DFT results

formula; case; functional; remark; result
pristine (0001) facet of β-phase Si3N4; F atom (bonded to C, and to Si of the surface) of intact adsorbed CF4, θ = 0.67 nm⁻²; PBEsol ΔSCF on r2SCAN+rVV10 geometries; "its lab check passed, but had no case like this; the surface is metastable, as it has a lower form; at best metastable, as a reacted form is lower"; binding energy E_b of the fluorine 1s level with respect to the vacuum level of the surface without adsorbates (calibrated to one measured line) 694.96 eV
(0001) face of ruthenium with 25% of its hcp hollows filled by oxygen in a 2×2 superstructure; F atom (bonded to 2 Ru of the surface) of the adsorbed product of the step WF6 → WF5* + F*, θ = 0.99 nm⁻²; r2SCAN ΔSCF on r2SCAN+rVV10 geometries; "its lab check passed, but had no case like this; the product may have lower forms"; F 1s core-level binding energy relative to E_F (calibrated against one experimental peak) 682.79 eV
trimethylsilylated α-cristobalite SiO2(101) (2.4 OSiMe3/nm², 2.4 OH/nm²); F atom (bonded to Si of the surface) of reacted SF4 (split into CH3F3S (with CH3 from the slab, with no bond to the surface) and F (on Si)), θ = 0.61 nm⁻²; HSE06 ΔSCF on r2SCAN+rVV10 geometries; "its lab check passed, but had no case like this; one of several forms of this termination; other products may be lower"; binding energy E_b of the fluorine 1s level with respect to the vacuum level of the surface without adsorbates (calibrated to one measured line) 691.01 eV
wurtzite (B4) ZnO with a bare (10-10) surface; "F atom (in C5HF6O2; bonded to C; one of 6 alike) of reacted hexafluoroacetylacetone (enol) (split into C5HF6O2 (on Zn) and H (on O)), θ = 0.75 nm⁻²"; HSE06 ΔSCF on r2SCAN+rVV10 geometries; "its lab check passed, but had no case like this; other products may be lower"; binding energy E_b of the fluorine 1s level with respect to the vacuum level of the surface without adsorbates (calibrated to one measured line) 693.13 eV
bare Cu(100); "F atom (bonded to 2 Cu of the surface; F-surface Cu 2.01 Å) of reacted SF6 (split into F3S (with no bond to the surface) and 3 × F (on Cu)), coverage 0.99 per nm²"; PBEsol ΔSCF on r2SCAN+rVV10 geometries; "its lab check passed, but had no case like this; other products may be lower"; F 1s core-level binding energy relative to E_F (calibrated against one experimental peak) 683.10 eV
amorphous HfO2 surface at a coverage of 6.7 F atoms per nm²; "F atom (in ClF; bonded to Cl, and to Hf of the surface) of reacted ClF3 (split into ClF2 (on Hf) and F (on Hf)), θ = 0.84 nm⁻²"; r2SCAN ΔSCF on r2SCAN+rVV10 geometries; "its lab check passed, but had no case like this; one small patch, and a learned potential made the glass; the surface is metastable, as it has a lower form; other products may be lower; less sure, as electrons probably drifted into a level that the hole pulls down"; binding energy E_b of the fluorine 1s level with respect to the vacuum level of the surface without adsorbates (calibrated to one measured line) 690.98 eV
Si(111) with a full monolayer of CH3 in on-top sites; F atom (bonded to Si of the surface) of reacted XeF2 (split into Xe (with no bond to the surface), CH3F (with CH3 from the slab, with no bond to the surface) and F (on Si)), θ = 0.87 nm⁻²; r2SCAN ΔSCF on r2SCAN+rVV10 geometries; "its lab check passed, but had no case like this; other products may be lower"; binding energy E_b of the fluorine 1s level with respect to the vacuum level of the surface without adsorbates (calibrated to one measured line) 689.49 eV
a-InGaZnO4 (6.9 OH/nm²); "F atom (in a molecule with no bond to the surface; bonded to H; accepting 2 H bonds from O, donating an H bond to O) of intact adsorbed HF, θ = 0.86 nm⁻²"; HSE06 ΔSCF on r2SCAN+rVV10 geometries; "its lab check passed, but had no case like this; one small patch, and a learned potential made the glass; the surface is metastable, as it has a lower form; at best metastable, as a reacted form is lower; a bond of the surface opens"; binding energy E_b of the fluorine 1s level with respect to the vacuum level of the surface without adsorbates (calibrated to one measured line) 689.39 eV